Computed values

## B2 FeCo [Pm-3m]
GGA-PBE results
remark: doubtful
electronic density of states near the Fermi level (within about 0.4 eV): 0.687 states/eV per atom
near-E_F spin polarization: -56.70 %

## trigonal HfZrS₄ [P-3m1]
PBE+D3(BJ) results
unit-cell edge length a: 3.615 angstrom
c: 22.95 angstrom

## monoclinic Si₄C₃Ge(010) [Cm], 6.4 Å thick
GGA-PBEsol results
ionisation energy: 5.01 eV

## rhombohedral cesium manganese trichloride [R3m], neutral V_Cs (site 3 of 3), supercell of 30 atoms
GGA-PBEsol results
total spin moment per cell: 9.001 Bohr magnetons
largest local magnetic moment (spin contribution): 4.320 Bohr magnetons